Computed values

[r2SCAN with half a core hole] amorphous 2:3:1 indium-gallium-zinc oxide, O atom (neighbours Ga at 1.94 Å (which has 4 O), Ga at 2.00 Å (4 O), In at 2.16 Å (6 O), In at 2.52 Å (6 O); 1.98 Å from the defect) at an O vacancy (charge 0; the missing O was bonded to 1 In and 2 Ga; nearest metals In at 1.6 Å, Ga at 1.8 Å, Ga at 2.1 Å, In at 2.9 Å and In at 3.6 Å) (remark: such values missed their lab check; a learned potential made the glass): shift of the onset of the O K-edge absorption (relative to the same atom without the defect) = -0.02 eV, shift of the centroid of the O K-edge absorption (relative to the same atom without the defect) = 0.03 eV
[PBEsol at r2SCAN's lattice] cubic Y2O3 in Ia-3, vacancy of O next to interstitial H, charge -1, C1 symmetry: mean distance from H to 4 Y neighbours (for the defect's H) = 2.300 Å
[r2SCAN-D4/SMD//B3LYP-D4] water-phase oxidation of Ge-H in the SiGe model cluster GeH(SiH₃)₂-H by peroxyacetic acid with HF, microsolvated by 3 additional waters, 1 M etchant with its components preassociated, oxidation in a single step (remark: this method missed its lab check): Gibbs energy of the reactant complex relative to the separated reactants (25 °C) = 27.5 kJ/mol, Gibbs energy of the transition state relative to the separated reactants (Ge-O forms, H-O forms, Ge-H breaks, O-O breaks and 2 H transfers, 25 °C) = 66.2 kJ/mol, Gibbs energy of the product complex relative to the separated reactants (25 °C) = -331.4 kJ/mol
[PBEsol with a finer k-mesh on r2SCAN+rVV10 geometries] capacitor stack at 0 V (film: wurtzite Al₀.₇₅Y₀.₂₅N (0001), both electrodes: Hf (0001)), thickness: 8 cation planes, alloy ordering: zigzag chains of the minority cation, electrodes: hcp Hf strained to the film, domain state: single (remark: the same calculation in HSE06 missed its lab check; the electrode is strained by up to 5.0%; an interface reacted; a band edge may be pinned at the Fermi level): electron barrier (interface that the polarization points away from) = 0.14 eV, electron barrier (interface that the polarization points toward) = 0.71 eV, hole barrier (interface that the polarization points away from) = 2.59 eV, hole barrier (interface that the polarization points toward) = 2.02 eV
[harmonic transition-state theory on rev-vdW-DF2] the reaction N2H4* → 2 NH2* on Mo(321) precovered with 3.6 N(CH3)2 per nm², 1.11 nm² cell (remark: this method missed its lab check on clean surfaces' barriers): log10 of the forward rate constant in s⁻¹ (200 °C) = 9.9, log10 of the forward rate constant in s⁻¹ (300 °C) = 10.5, log10 of the forward rate constant in s⁻¹ (400 °C) = 11.0, log10 of the backward rate constant in s⁻¹ (300 °C, per site at unit coverages) = -17.4
[DFT (r2SCAN)] Be and Ge co-doped wurtzite GaN (25% and 25% of cation sites, respectively), zero stress, one Ga₂₄Be₁₂Ge₁₂N₄₈ special quasirandom structure (SQS) (remark: not checked against measurements): electromechanical coupling kt² = 0.5 %
[r2SCAN+rVV10] bare zinc-blende ZnS(110), surface Zn atom (bonded to 3 S, and to Br of the adsorbate; 0.1 Å below the adsorbate-free surface's top heavy atom) beside reacted HBr (split into Br (on Zn) and H (on S)), adsorbed at a surface density of 0.82 × 10¹⁴ per cm² (remark: other products may be lower): shortest bond length Zn-S = 2.31 Å, longest bond length Zn-S = 2.38 Å, bond length Zn-Br (to the adsorbate) = 2.43 Å
[DFT (r2SCAN)] cubic wolfram (W) in Im3̄m, cubic, pair of substitutional aluminum (replacing tungsten) and interstitial oxygen atoms, 108-site supercell, pair distance 1.76 Å, no shared host neighbors, O coordinated to 5 W: shortest O-W distance = 2.00 Å
[r2SCAN+rVV10//rev-vdW-DF2] the reaction SiH3CH3* → SiH2CH3* + H* on Si-terminated tetragonal MoSi2(112) precovered with 6.5 Br per nm², 1.24 nm² cell (remark: the same calculation in rev-vdW-DF2 missed its lab check on clean surfaces' barriers; the layer has a lower arrangement that the search missed; the surface itself rearranges; the layer rearranges into a higher form than its reference, and a lower one may exist; it binds differently on the clean surface): energy of the transition state less that on the clean surface, both relative to the gas = 0.77 eV
[binary-encounter-Bethe (BEB) theory on G0W0 levels//ωB97X-D3(BJ)] gaseous Hf(tBu)Cl3, name: (tert-butyl)trichlorohafnium (remark: not checked against measurements): electron-impact ionization rate coefficient (Maxwellian electrons, kT = 2 eV) = 5.1e-16 m³/s, electron-impact ionization rate coefficient (Maxwellian electrons, kT = 3 eV) = 4.7e-15 m³/s, electron-impact ionization rate coefficient (Maxwellian electrons, kT = 5 eV) = 3.4e-14 m³/s, electron-impact ionization rate coefficient (Maxwellian electrons, kT = 10 eV) = 1.8e-13 m³/s
[rev-vdW-DF2] reaction Ru(CH2CHCHCH2)(PhEt)* → Ru(PhEt)* + CH2CHCHCH2* on Ru(0001) precovered with 7.5 O per nm², 1.59 nm² cell, PhEt: ethylbenzene (remark: this method missed its lab check on clean surfaces' barriers; the barrier may be far too high, as the path may not begin at the reactant's lowest pose; DFT didn't follow the whole path; the saddle is mainly another motion than the bond's breaking): energy of the transition state relative to the gas-phase reactant = -0.08 eV, energy of the transition state less that on the clean surface, both relative to the gas = 2.79 eV
[hybrid DFT (HSE06)] monoclinic HfO2 in P21/c, F on O's site next to Ti on Hf's site, charge 0, spin 1/2, on the O site with 3 Hf at a mean 2.08 Å, about C1 symmetry, nucleus: Hf with 7 O at 2.05 to 2.26 Å, 3.57 Å from the atom with the most spin (remark: hardly checked against measurements for such a metal; the isotropic part lacks core polarization): principal ¹⁷⁷Hf hyperfine value (smallest in size) = 3.27 MHz, principal ¹⁷⁷Hf hyperfine value (middle in size) = 3.58 MHz, principal ¹⁷⁷Hf hyperfine value (largest in size) = 4.00 MHz